DFT results

When the aqueous cleavage of the Ga-O bond of Ga(OH)2(H2O)-OIn(OH)2(H2O) (a cluster model of an oxide of In, Ga, Zn or Sn, such as IGZO or ITO) by HF2⁻ (3 further explicit waters, etchant at 1 mol/L, an alternative to the lowest path found, a path on which the metal first binds the new group) is calculated with r²SCAN-D4/SMD//B3LYP-D4 (remark: this method missed its lab check; the metal has fewer neighbors than in many solids, so may react far more easily than its film; the metal may hold too few waters; ωB97M-V's barriers on metals are below measured ones; forms with a further bridge, which can be much lower, were left out), the activation free energy at 25 °C (largest rise from the reactants or any earlier minimum) is 39.6 kJ/mol.
When H3PO4 attack on a TaO(OH)2-OTaO(OH)2 cluster representing Ta2O5 with Ta–O bond rupture in aqueous medium (6 further explicit waters, etchant at 1 mol/L, a path on which the metal first binds the new group) is calculated with ωB97M-V/SMD//B3LYP-D4 (remark: this method missed its lab check; the metal has fewer neighbors than in many solids, so may react far more easily than its film; the metal may hold too few waters; ωB97M-V's barriers on metals are below measured ones; forms with a further bridge, which can be much lower, were left out), the activation free energy at 25 °C (largest rise from the reactants or any earlier minimum) is 66.7 kJ/mol and the log10(k_Eyring/s⁻¹) per bond at 25 °C with 1 mol/L etchant is 1.1.
We ran ωB97M-V/C-PCM//B3LYP-D4 on the aqueous cleavage of the Ga-Sb bond of GaCl2(H2O)-SbH2 (a cluster model of GaSb) by OH⁻ (3 further explicit waters, etchant at 1 mol/L, hydrolysis) (remark: this method missed its lab check; the metal has fewer neighbors than in many solids, so may react far more easily than its film; the metal may hold too few waters; ωB97M-V's barriers on metals are below measured ones) and found that its activation free energy at 25 °C (largest rise from the reactants or any earlier minimum) is 88.2 kJ/mol and its log10(k_Eyring/s⁻¹) per bond at 25 °C with 1 mol/L etchant is -2.7.
We ran ωB97M-V/C-PCM//B3LYP-D4 on H2SO4 attack on a MoO2(OH)-OMoO2OH cluster representing MoO3 with Mo–O bond rupture in aqueous medium (3 further explicit waters, etchant at 1 mol/L, its parts already together, a path on which the metal first binds the new group) (remark: this method missed its lab check; the metal has fewer neighbors than in many solids, so may react far more easily than its film; the metal may hold too few waters; ωB97M-V's barriers on metals are below measured ones; forms with a further bridge, which can be much lower, were left out) and found that its activation free energy at 25 °C (largest rise from the reactants or any earlier minimum) is 50.6 kJ/mol and its log10 of the Eyring rate constant per bond (s⁻¹) at 25 °C and 1 M preassociated etchant is 3.9.